Simulation summary

hydroxylated bixbyite In2O3(111), with 3.4 bridging OH per nm², after replacing 3.4 OH per nm² by Br, 1.78 nm² cell
functional: RPBE//r2SCAN+rVV10
ΔE_vac vs. the unmodified surface (referenced to the potential deep in the slab): 1.53 eV

Si0.5Ge0.5(100)-(2×1), with one Cl on each dimer atom, after replacing 4.9 Cl per nm² by F, 1.23 nm² cell
functional: r2SCAN+rVV10
remark: a rebuilt layer, which a real surface needn't reach; one random arrangement of the alloy; this method missed its lab check on level shifts
ΔE_vac vs. the unmodified surface (referenced to the potential deep in the slab): -0.13 eV